monoclinic InAlGa2P3As (space group #6) by r²SCAN => highest Γ-point phonon frequency of the simulation cell 430.3 cm-1, mixing enthalpy with respect to Amm2 InGa3P3As and Amm2 InAl3P3As -0.266 meV/atom
Mg2TeS (space group Cm) by r²SCAN => highest Γ-point phonon frequency of the simulation cell 335.4 cm-1, mixing enthalpy with respect to F-43m MgTe and F-43m MgS 35.76 meV/atom
monoclinic Ba2Ga4Te5Se3 (space group #6) by HSE => highest Γ-point phonon frequency of the simulation cell 264.2 cm-1, mixing enthalpy with respect to Cccm BaGa2Te4 and Cccm BaGa2Se4 12.70 meV/atom
Mg2CdZnTe4 (space group Pmm2) by HSE => highest Γ-point phonon frequency of the simulation cell 263.9 cm-1, mixing enthalpy with respect to Pmm2 Cd3ZnTe4 and Pmm2 Mg3ZnTe4 1.348 meV/atom
monoclinic YNaS2 (space group #10) by r²SCAN => highest Γ-point phonon frequency of the simulation cell 297.2 cm-1
Nb2AgCl12 (space group P-1) by r²SCAN+D3(BJ) => highest Γ-point phonon frequency of the simulation cell 411.3 cm-1
Bi2Sb2S2TeSe3 (space group Cm) by r²SCAN+D3(BJ) => highest Γ-point phonon frequency of the simulation cell 250.5 cm-1, mixing enthalpy with respect to C2/m BiSbSTe2 and C2/m BiSbSSe2 -9.085 meV/atom
Mg2Hg2Se3S (space group Pm) by HSE => highest Γ-point phonon frequency of the simulation cell 332.2 cm-1, mixing enthalpy with respect to Pmn21 MgHgSe2 and Pmn21 MgHgS2 14.94 meV/atom
orthorhombic Cs3RbBr3I (space group #38) by r²SCAN => highest Γ-point phonon frequency of the simulation cell 86.69 cm-1, mixing enthalpy with respect to Cmmm Rb4Br3I and Cmmm Cs4Br3I 2.258 meV/atom
cubic Ag2LiRhH6 (space group #225) by GGA-PBEsol => highest Γ-point phonon frequency of the simulation cell 2088 cm-1, isotropic Poisson ratio (VRH) 0.404, polycrystalline longitudinal sound velocity 3.952 km/s, aggregate shear-wave velocity VS 1.587 km/s, Debye temperature from elastic constants 263.6 K
tetragonal Ta3AgAu (space group #107) by PET-OMat-S (machine-learned potential) => highest Γ-point phonon frequency of the simulation cell 176.8 cm-1, mixing enthalpy with respect to I4/mmm Ta3Au2 and I4/mmm Ta3Ag2 -1.738 meV/atom
monoclinic SrCa3SiGeO8 (space group #5) by r²SCAN => highest Γ-point phonon frequency of the simulation cell 901.4 cm-1, mixing enthalpy with respect to F222 Sr4SiGeO8 and F222 Ca4SiGeO8 3.844 meV/atom
tetragonal Ti4Cu3Hg (space group #139) by HSE => highest Γ-point phonon frequency of the simulation cell 300.2 cm-1
orthorhombic Li2SOH2 (space group #31) by HSE (remark: doubtful: two programs disagree under PBEsol) => highest Γ-point phonon frequency of the simulation cell 3785 cm-1
rhombohedral La2InGaO6 (space group #148) by r²SCAN => highest Γ-point phonon frequency of the simulation cell 679.7 cm-1
orthorhombic Zn4S3Te (space group #25) by BEEF-vdW (remark: doubtful: it relaxed to a cell whose proportions differ from the given one's by over 8%) => highest Γ-point phonon frequency of the simulation cell 297.3 cm-1
orthorhombic FeRuIr6 (space group #65) by HISS (remark: not the ground state; doubtful) => highest Γ-point phonon frequency of the simulation cell 237.9 cm-1
cubic VPtAl (space group #216) by HSE => highest Γ-point phonon frequency of the simulation cell 371.3 cm-1
triclinic Ba2CaB2Se4S2 (space group #2) by HSE => highest Γ-point phonon frequency of the simulation cell 842.2 cm-1, mixing enthalpy with respect to C2/m Ba2CaB2S6 and C2/m Ba2CaB2Se6 1.233 meV/atom
trigonal SrGa2Ge2O8 (space group #147) by r²SCAN => highest Γ-point phonon frequency of the simulation cell 1033 cm-1
Ga4Te3SSe2 (space group Cm) by HSE => highest Γ-point phonon frequency of the simulation cell 340.7 cm-1
FeB-type hafnium monosilicide by PET-MAD-S 1.6 (machine-learned potential) => highest Γ-point phonon frequency of the simulation cell 415.9 cm-1
monoclinic Ba4ZnBi5 (space group #12) by PET-MAD-S 1.6 (machine-learned potential) (remark: doubtful: the cell's symmetry or starting geometry may have kept it from a lower structure) => highest Γ-point phonon frequency of the simulation cell 179.7 cm-1
monoclinic ZrO2 (zirconium oxide) (space group #12) by r²SCAN => highest Γ-point phonon frequency of the simulation cell 813.9 cm-1